First-principles data

formula, space group, case, functional, result
SrHOI, P63mc, -, MACE-MPA-0 (machine-learned potential), lowest q = 0 optical phonon frequency ν_opt (minus sign if imaginary) 25.32 cm⁻¹
Chevrel-phase BiMo6Se8, -, "V_Mo^{0}, 30-atom simulation cell", r2SCAN, D(E) averaged from about 0.4 eV below to about 0.4 eV above EF 0.346 states/eV per atom